amorphous SiO₂ bearing 4.1 silicon-bound CH₃ groups per square nanometer, Al atom (bonded to 3 Cl, and to O of the surface) of intact adsorbed AlCl3, surface coverage 0.69 nm⁻² | r2SCAN ΔSCF on r2SCAN+rVV10 geometries (remark: not checked against measurements; one small patch, and a learned potential made the glass) | Al 2p3/2 chemical shift referenced to the aluminum atom bonded to 3 Cl in the free AlCl₃ molecule: -2.52 eV | initial-state component of the Al 2p3/2 binding energy shift with respect to Al coordinated by 3 Cl atoms in gaseous AlCl₃: -1.71 eV | Al 2p3/2 BE shift due to final-state effects, referenced to Al with 3 bonded Cl neighbors in AlCl₃ vapor: -0.81 eV
Sc at the symmetric Σ11 (113)[1-10] tilt GB in face-centered cubic Cu, Cu-site substitution, solute areal density 4.72 nm⁻² | r2SCAN + Landauer transport (remark: this method missed its lab check on pure metals' clean boundaries; may not be converged) | added area-specific resistance vs. the undoped boundary: 0.439 fΩ m² | specific resistance: 0.504 fΩ m² | electron reflection coefficient R (mean): 36.4 % | Landauer conductance divided by cross-sectional area: 0.7214 ×10¹⁵ S/m²
wurtzite-phase GaN, stress-free, uniform polarization reversal through the layered hexagonal structure | DFT (LDA) (remark: not checked against measurements) | activation barrier for ferroelectric switching: 487.0 meV per formula unit
Ru/W(110) (single adatom, 1.5% biaxial tensile strain) | r2SCAN+rVV10 | adatom–W bond length (shortest) at the lowest-barrier diffusion transition state: 2.34 Å | zTS − z_top(clean) for the lowest-barrier hop: 1.83 Å | Bader charge at the saddle point of the lowest-barrier hop: -0.57 e | unsigned Hirshfeld spin moment of the adatom in the transition state for the easiest hop: 0.00 μ_B
the gas-phase dissociative electron attachment e⁻ + Pb(OH) → Pb + OH⁻ | CCSD(T)//ωB97X-D3(BJ) (remark: not checked against measurements; an atom's spin-orbit lowering may be too small) | thermochemical threshold at 0 K: 1.08 eV
polar orthorhombic (Pca21) Hf0.5Zr0.5O2 with Ce on 9.38% of the cation sites, stress-free, one quasi-random Zr15Hf14Ce3O64 cell, uniform polarization reversal with oxygen crossing the cation planes, through Pbcm | DFT-PBEsol (remark: not checked against measurements) | activation barrier for ferroelectric switching: 148.4 meV per formula unit | total energy change on polarization reversal with the dopant configuration frozen: 0.1 meV per formula unit | half the switched polarization along c: 70.0 μC/cm²
gas-phase reaction SiMe3(NC4H8) + HF → SiMe2F(NC4H8) + CH4, NC4H8: pyrrolidino | transition-state theory on PBE0-D3(BJ) (remark: not checked against measurements; the barrier from the reactants' complex may be much higher) | log10(k′/s⁻¹), with k′ the pseudo-first-order rate constant at 100 Pa co-reactant and 200 °C: -11.5 | log10(k′/s⁻¹), with k′ the pseudo-first-order rate constant at 100 Pa co-reactant and 300 °C: -9.2 | log10(k′/s⁻¹), with k′ the pseudo-first-order rate constant at 100 Pa co-reactant and 400 °C: -7.5
reaction 2 NH* → NH2* + N* on Hf/N-terminated HfN(100) | RPBE//rev-vdW-DF2 (remark: not checked against measurements; the program warned about an electronic state) | ΔE_rxn (species adsorbed separately): 0.72 eV
a-In–Ga–Zn–O with cation ratio In:Ga:Zn = 2:1:2, O atom (bonded to 3 In at 2.09 to 2.23 Å), no defects, quench #1 | DFT-r2SCAN (remark: such values missed their lab check; a learned potential made the glass) | C_Q(¹⁷O): 5.18 MHz | electric field gradient asymmetry parameter: 0.74
oxygen vacancy (V_O) close to the interface between amorphous Al₂O₃ and amorphous InGaZnO₄, 5.1 Å from interface 2 in a-Al₂O₃, coordinated by 3 Al | DFT-HSE06 (remark: one site in one model; shallow levels aren't counted; includes a wider rearrangement of the stack; a lower structure may be missing) | only stable charge state within the gap of amorphous InGaZnO₄: 2 e
hydroxylated monoclinic ZrO₂(001) with 7.5 bridging OH/nm², reaction O-H* + MoO2Cl2 → O-MoO2Cl* + HCl (first ligand exchange), slab model with a 1.07 nm² lateral cell | transition-state theory on r2SCAN+rVV10 (remark: this method missed its lab check on barriers) | log₁₀ of the first-order rate constant for reaction from the adsorbed state, in s⁻¹, at 100 °C: -8.5 | log₁₀ of the first-order rate constant for reaction from the adsorbed state, in s⁻¹, at 200 °C: -3.7 | log₁₀ of the first-order rate constant for reaction from the adsorbed state, in s⁻¹, at 300 °C: -0.6 | log₁₀ of the first-order rate constant for reaction from the adsorbed state, in s⁻¹, at 400 °C: 1.6
t-ZrO₂ (P42/nmc) with 3.12% N on the anion sites and 1.56% compensating O vacancies (per O site), supercell of Zr₃₂O₆₁N₂, σij = 0 for all components | DFT (LDA) (remark: not checked against measurements) | shortest lattice parameter of the pseudocubic cell: 5.033 Å | intermediate pseudocubic lattice parameter: 5.037 Å | pseudocubic long-axis length: 5.096 Å
TiOsP (space group P-62m), geometry optimized at the r²SCAN level | r2SCAN+SOC + Boltzmann transport with a constant relaxation time (remark: the same calculation in r2SCAN missed its lab check on Hall coefficients for a constant mean free path; a component's sign depends on the scattering that is assumed; so anisotropic that a polycrystal's value can lie far from the mean) | ordinary low-field Hall coefficient RH for B ∥ a at 295 K (negative for electrons): -0.953 ×10⁻¹⁰ m³/C | low-field ordinary Hall coefficient RH at 295 K for B ∥ c: 12.2 ×10⁻¹⁰ m³/C | direction-averaged initial slope dρ_H/dB of the ordinary Hall resistivity at 295 K (negative if electron-like): 3.43 ×10⁻¹⁰ m³/C
plasma-free ALD of iridium on (111)-oriented iridium using ethylcyclopentadienyl iridium dicarbonyl and then CH₃OH, doses: 10 Pa for 2 s then 100 Pa for 10 s, with 5 s purges | a mean-field microkinetic model on RPBE//rev-vdW-DF2 (worse than guessing on published processes) (remark: this model missed its lab check; the precursor already loosens a ligand as it lands; the model has no sink for the precursor's carbon, so any that stays limits growth; unlimited, CVD-like growth from an endless supply of gas, with solid C favoured) | net per-cycle Ir growth at 300 °C: 0.24 atoms/nm² | net per-cycle Ir growth at 400 °C: 4.7 atoms/nm²
a-InGaZnO₄ at a low density of 5.24 g/cm³, In atom (bonded to 6 O; to 5 O without the defect; 2.60 Å from the defect) at interstitial H (charge +1; as a hydroxyl; nearest metals Ga at 2.3 Å, Zn at 2.6 Å, In at 2.6 Å, Zn at 3.1 Å and Zn at 3.4 Å) | HSE06 on r2SCAN geometries (remark: such values missed their lab check, which had only other elements; a learned potential made the glass; the sign means little, as η is near 1) | ¹¹⁵In NQCC (C_Q): -230 MHz
all-amorphous Al₂O₃-on-InGaZn₄O₇ stack, O atom (bonded to 1 Ga at 1.87 Å and 3 Zn at 1.94 to 2.12 Å; 2.2 Å into the amorphous InGaZn4O7 from the interface) in a stack | PBEsol ΔSCF on HSE06 geometries (remark: atoms' shifts narrowly missed their lab check; one small model of the interface) | O 1s binding energy shift relative to the average inside the amorphous InGaZn₄O₇: 0.19 eV | initial-state (IS) term of the O 1s core-level shift (CLS) with the mean line inside the amorphous InGaZn₄O₇ taken as zero: -0.10 eV | final-state (relaxation) component of the O 1s chemical shift referenced to the mean peak position inside the amorphous InGaZn₄O₇: 0.29 eV